rVV10 predicts that In3SeF7 [P3m1] has a lowest optical phonon at the zone centre (negative if imaginary) of 47.09 cm⁻¹.
r2SCAN predicts that antimony at the gold position in L12 Au3Cu (1 out of 24) has a substitution energy of 0.73 eV.
HSE06 gives palladium at the platinum position (4-fold site) in Sr2MnPt3Si4 [C222] (1 out of 9) a density of states within about 0.4 eV of the Fermi level of 0.347 states/eV per atom, a spin polarisation near the Fermi level of 5.54 %, a net spin moment of the cell of 11.49 μB and a largest spin moment on one atom of 4.159 μB.
HSE06 predicts that molybdenum at the silicon position in wurtzite-derived BeSiN2 (1 out of 8) has a calculated widest gap near the Fermi level of 2.591 eV, a calculated gap between filled and empty levels of 2.591 eV and a net spin moment of the cell of 2 μB.